First-principles data

When one impact of a neutral 25 eV Ar atom on Si(111) surface with every top-layer atom capped by a single Cl (0° incidence (along the normal), aimed 0.1 Å from the top Si atom, passing an Cl 2.1 Å above the top at 0.10 Å and an Si at the top at 0.10 Å, slab temperature 0 K, depths from the uppermost host atom, positive into the slab) is calculated with r²SCAN molecular dynamics (remark: one trajectory, not a mean), the projectile kinetic energy at 1.2 fs is 25.01 eV, the projectile kinetic energy at 7.1 fs is 24.94 eV, the projectile kinetic energy at 13 fs is 23.95 eV, the projectile kinetic energy at 19.3 fs is 17.37 eV, the projectile kinetic energy at 24.1 fs is 6.87 eV and the projectile kinetic energy at 39.1 fs is 0.56 eV.